{"formula": "MoPt2", "sg": "Immm", "case": "+0.8% biaxial strain in the (100) plane", "xc": "HSE06", "theoretical band gap [eV]": 0.0}
{"formula": "RaAu2I6", "sg": "I4/mmm", "xc": "SCAN+rVV10", "theoretical band gap [eV]": 0.0}
{"formula": "cadmium indate (CdIn2O4)", "sg": "P-42m", "xc": "HSEsol", "theoretical band gap [eV]": 2.1}
{"formula": "BaSr3Ni4Si4", "sg": "I4mm", "case": "+0.75% biaxial strain in the (100) plane", "xc": "HSE06", "theoretical band gap [eV]": 0.0}
{"formula": "Ge2BiSbSe5", "sg": "Cm", "xc": "HSE06", "theoretical band gap [eV]": 0.4}
{"formula": "In6GaAs3Sb4", "sg": "Cm", "case": "at 2 GPa", "xc": "r2SCAN+SOC", "remark": "doubtful: so small a gap may close between the k-points", "theoretical band gap [eV]": 0.0}
{"formula": "MgCd2ZnO4", "sg": "R3m", "case": "+3.6% shear strain between [0001] and [11-20]", "xc": "r²SCAN", "theoretical band gap [eV]": 0.5}
{"formula": "Rb2LaScS4", "sg": "P2/m", "xc": "r2SCAN+D3(BJ)-ATM", "theoretical band gap [eV]": 2.4}
{"formula": "aluminium tantalate (AlTaO4)", "sg": "C2/c", "xc": "DD-RSH-CAM", "theoretical band gap [eV]": 6.2}
{"formula": "PbGeTe4", "sg": "I422", "case": "+0.5% biaxial strain in the (001) plane", "xc": "HSE06", "theoretical band gap [eV]": 0.0}
{"formula": "NiO2F2", "sg": "P-1", "case": "+2.4% uniaxial strain along [010], other dimensions held", "xc": "optB86b-vdW", "theoretical band gap [eV]": 0.8}
{"formula": "Ba2SrNa", "sg": "Cmmm", "xc": "PBEsol", "remark": "doubtful: it relaxed to a cell whose proportions differ from the given one's by over 8%", "theoretical band gap [eV]": 0.0}
{"formula": "PNO2F6", "sg": "Cmmm", "xc": "PBEsol+D3", "remark": "doubtful: it relaxed to a cell whose proportions differ from the given one's by over 8%", "theoretical band gap [eV]": 2.5}
{"formula": "SnGe4Se4Te", "sg": "R3m", "case": "+1.5% biaxial strain in the (0001) plane, other dimensions held", "xc": "HSE06", "theoretical band gap [eV]": 0.6}
{"formula": "KNa2Bi", "sg": "Fm-3m", "xc": "SCAN", "theoretical band gap [eV]": 0.4}
{"formula": "MgAg2SnTe4", "sg": "I-4", "case": "-1.2% uniaxial strain along [100]", "xc": "r²SCAN", "theoretical band gap [eV]": 0.7}
{"formula": "AgAuBr2Cl2", "sg": "P-1", "case": "-1.5% biaxial strain in the (001) plane", "xc": "HSE03", "theoretical band gap [eV]": 1.2}
{"formula": "Pb2MgS2Se", "sg": "P-3m1", "xc": "PBEsol", "theoretical band gap [eV]": 0.2}
{"formula": "TaNbAl4", "sg": "F-43m", "xc": "OFR2", "theoretical band gap [eV]": 0.0}
{"formula": "W2Ru3Ag3", "sg": "Amm2", "xc": "PBEsol", "theoretical band gap [eV]": 0.0}
{"formula": "HfNiSi2", "sg": "Pmn21", "xc": "r2SCAN+rVV10", "theoretical band gap [eV]": 0.0}
{"formula": "BeZnSTe", "sg": "R3m", "case": "+1.6% uniaxial strain along [0001]", "xc": "mBEEF", "theoretical band gap [eV]": 1.3}
{"formula": "Ba2Au2Sn", "sg": "Immm", "case": "-1.5% biaxial strain in the (100) plane", "xc": "HSE06", "theoretical band gap [eV]": 0.0}
{"formula": "HfMo", "sg": "Cmme", "case": "on the lattice of TiMo", "xc": "rSCAN", "theoretical band gap [eV]": 0.0}